[B1WC] Ca4HfZr3S12 (Pm): theoretical Eg^dir = 1.555 eV